crystal & space group & functional & net moment [μB/atom] \\
\hline
Sc$_{5}$Co$_{4}$Au & P4/mmm, tetragonal & DFT (r2SCAN) & 0.00 \\
La$_{6}$TcBr$_{10}$ & P$\bar{1}$, triclinic & r2SCAN+rVV10 & 0.00 \\
ZnMnGe$_{2}$O$_{6}$ & C2/c, monoclinic & r2SCAN+U & 0.00 \\
FeCuSb2 & P-3m1 & DFT (r2SCAN) & 0.00 \\
Rb$_{4}$VTe$_{4}$ & P4$_{2}$/nmc, tetragonal & r2SCAN+rVV10 & 0.11 \\
Fe$_{3}$Ni$_{12}$Al & P4/mmm, tetragonal & DFT (r2SCAN) & 1.06 \\
TaV$_{4}$Al$_{3}$ & Pmmm, orthorhombic & DFT (r2SCAN) & 0.00 \\
BaCuNiF$_{7}$ & C2, monoclinic & r2SCAN+U & 0.00 \\